{"formula": "Mg2Ni6N", "sg": "Fm-3m", "xc": "r²SCAN", "interband ε2 (0.5 eV)": 87, "interband ε2 (0.75 eV)": 89, "interband ε2 (1 eV)": 44, "interband ε2 (1.25 eV)": 20, "interband ε2 (1.5 eV)": 16, "interband ε2 (2 eV)": 11}
{"formula": "LaPt2Sn2", "sg": "P21/m", "xc": "r²SCAN", "elastic constant (C46) [GPa]": -13.9}
{"formula": "Ba2La4As3O2", "sg": "I4/mmm", "xc": "r²SCAN+rVV10", "absorption of a small sphere in water (400 to 700 nm) [μm²/μm³]": 9.9, "absorption of a small sphere in water (700 to 1350 nm) [μm²/μm³]": 13}
{"formula": "SrCaPdAu", "sg": "F-43m", "xc": "r²SCAN", "electrons per atom (filled shells, Pd 4d)": 9.7, "band centre from the Fermi level (filled shells, Pd 4d) [eV]": -2.66, "electrons per atom (filled shells, Au 5d)": 9.9, "band centre from the Fermi level (filled shells, Au 5d) [eV]": -4.82}
{"formula": "K2SrZrTe4", "sg": "P2/m", "xc": "r²SCAN+rVV10", "distance to the next valence band [eV]": 0.18}
{"formula": "NbSbO4", "sg": "P-1", "xc": "r²SCAN", "distance to the next valence band [eV]": 0.44}
{"formula": "ScHf3Ni12", "sg": "P4/mmm", "xc": "r²SCAN", "nearest neighbours (Hf–Ni) [Å]": 2.58, "nearest neighbours (Sc–Ni) [Å]": 2.60}
{"formula": "ErZnTl", "sg": "P63/mmc", "xc": "r²SCAN", "elastic constant (C11) [GPa]": 149, "elastic constant (C12) [GPa]": 56.0, "elastic constant (C13) [GPa]": 44.8, "elastic constant (C33) [GPa]": 94.3, "elastic constant (C44) [GPa]": 53.4}
{"formula": "Rb2PaBr4Cl2", "sg": "C2/m", "xc": "r²SCAN+rVV10", "theoretical least direct gap [eV]": 1.22, "theoretical band gap with spin-orbit coupling [eV]": 1.01}
{"formula": "BaCoSi2", "sg": "R-3m", "xc": "r²SCAN", "states at the Fermi level [per eV per atom]": 0.41}
{"formula": "Ba4AgAu", "sg": "P4/mmm", "xc": "r²SCAN", "formation energy [eV per atom]": -0.33}
{"formula": "Sc10Si3Sb3", "sg": "P-62m", "xc": "r²SCAN", "plasma frequency [eV]": 2.26, "rms Fermi velocity [×10⁵ m/s]": 2.50, "resistivity times mean free path [×10⁻¹⁶ Ω m²]": 25.2, "lowest plasma frequency [eV]": 2.21, "highest plasma frequency [eV]": 2.34, "resistivity times mean free path along best axis [×10⁻¹⁶ Ω m²]": 24.3}
{"formula": "Ru2Pt", "sg": "I4/mmm", "xc": "r²SCAN", "absorption of a small sphere in water (400 to 700 nm) [μm²/μm³]": 6.3, "absorption of a small sphere in water (700 to 1350 nm) [μm²/μm³]": 1.6}
{"formula": "C8H9BrO2", "sg": "Pnma", "xc": "r²SCAN+rVV10", "formation energy [eV per atom]": -0.20}
{"formula": "BaMn2(PO4)2", "sg": "I41/acd", "xc": "HSE", "sizes of the largest moments within atomic spheres (Mn) [μB]": 4.21}
{"formula": "K2Ga2As2O7", "sg": "P-3m1", "xc": "r²SCAN", "distance to the next valence band [eV]": 0.00}
{"formula": "NiRh5Al6", "sg": "Immm", "xc": "r²SCAN", "nearest neighbours (Ni–Al) [Å]": 2.54, "nearest neighbours (Rh–Al) [Å]": 2.56}
{"formula": "HfNbCuSi2", "sg": "C2/m", "xc": "r²SCAN", "remark": "metallic, and in good metals electrons carry most of the heat", "bulk over shear modulus": 1.64, "longitudinal sound speed [km/s]": 6.16, "transverse sound speed [km/s]": 3.57, "mean sound speed [km/s]": 3.97, "Debye temperature [K]": 478, "minimum lattice thermal conductivity [W/(m K)]": 1.2}
{"formula": "Ba3SiN3H", "sg": "Cmce", "xc": "r²SCAN", "electrons per atom (filled shells, Ba 5p)": 5.9, "band centre from the valence band top (filled shells, Ba 5p) [eV]": -12.52, "electrons per atom (filled shells, Si 3p)": 1.2, "band centre from the valence band top (filled shells, Si 3p) [eV]": -4.15, "electrons per atom (filled shells, N 2p)": 4.7, "band centre from the valence band top (filled shells, N 2p) [eV]": -1.75}
{"formula": "Cs4PaO5", "sg": "P-1", "xc": "r²SCAN", "mean Bader basin volume (Cs) [Å³]": 34.5, "mean Bader basin volume (Pa) [Å³]": 16.0, "mean Bader basin volume (O) [Å³]": 17.1}
{"formula": "Sr3In2N4", "sg": "C2/c", "xc": "r²SCAN", "volume [Å³ per atom]": 17.8}
{"formula": "Na2NbI6", "sg": "R-3", "xc": "r²SCAN+rVV10", "electron density of states mass [m_e]": 1.1, "effective density of conduction states at 300 K [per cm³]": 3e+19, "distance to the next conduction band of its spin [eV]": 0.08, "distance to the conduction bottom of the other spin [eV]": 0.54, "hole mass [m_e]": 2.0, "hole density of states mass [m_e]": 1.9}
{"formula": "Er5Ru2O12", "sg": "C2/m", "xc": "r²SCAN shifted to the HSE06 gap", "remark": "4f levels left out", "theoretical onset above band gap [eV]": 0.14, "onset of direct absorption at 10 per μm [eV]": 2.58, "direct absorption at 589 nm [per μm]": 0.00, "efficiency of an ideal solar cell 0.5 μm thick by direct absorption [%]": 13.1}
{"formula": "YScCr2O8", "sg": "F222", "xc": "r²SCAN+U", "electrons per atom (filled shells, O 2p)": 4.8, "band centre from the valence band top (filled shells, O 2p) [eV]": -4.14}